DFT results

RbBe2F5 in P321 by HSE06, on the structure from r2SCAN, of the electrons alone => HSE06 refractive index 1.336, birefringence at the HSE06 level 0.009; vs lab value: RbBe2F5 (phase not stated): refractive index 1.332 (mean index)
BeF₄KLi in #173 by HSE06, on the structure from r2SCAN+rVV10, of the electrons alone, at long wavelengths => HSE06 refractive index 1.332, birefringence at the HSE06 level 0.004
CaN₄Pa₂ in #62 by HSE06, on the structure from r2SCAN, of the electrons alone, at long wavelengths => HSE06 refractive index 2.726, birefringence at the HSE06 level 0.161
CdF₆Pb in #148 by HSE06, on the structure from r2SCAN, of the electrons alone, at long wavelengths => HSE06 refractive index 1.542, birefringence at the HSE06 level 0.028
CsHf(OH)5 in Cm by HSE06, on the structure from r2SCAN, of the electrons alone, at long wavelengths => HSE06 refractive index 1.666, birefringence at the HSE06 level 0.039
Cs₂F₆InLi in #225 by HSE06, on the structure from r2SCAN, of the electrons alone => HSE06 refractive index 1.519, birefringence at the HSE06 level 0.000
AuRhS₂ in #166 by HSE06, on the structure from r2SCAN, of the electrons alone, at long wavelengths => HSE06 refractive index 3.183, birefringence at the HSE06 level 0.055
AlF₆Lu in #148 by HSE06, on the structure from r2SCAN, of the electrons alone, at long wavelengths => HSE06 refractive index 1.390, birefringence at the HSE06 level 0.003